DFT results

MoRuNiAl (P4mm, tetragonal) by PBE -> calculated energy gap 0.0 eV
Ta2TiCN2 (P-6m2, hexagonal) by PBEsol -> ρ(300 K) 32 micro-ohm cm
Li2CuSb (P63/mmc) by PBEsol -> density ρ 4.685 g/cm3, ⟨d_NN⟩ 2.631 angstrom, lattice parameter a 4.404 angstrom, cell parameter along the c axis 8.407 angstrom, Sb-site bond length averaged over the 11 nearest neighbours 2.783 angstrom
scandium monoselenide (Fm-3m, cubic), with the lattice vectors of ScS by PBEsol (remark: doubtful) -> ρ(300 K) 20 micro-ohm cm